Calculated properties

[r²SCAN] tetragonal CuAgAuPd (space group P4mm, no. 99), (110) slab, 8.1 Å film: mean nearest-neighbour (NN) spacing = 2.624 angstrom, distance between the top and bottom atomic planes of the slab = 6.237 angstrom, closest atom–atom distance = 2.535 angstrom
[r²SCAN] FeB-type LaSi, (001) slab, 9.0 Å film: workfunction = 3.2 eV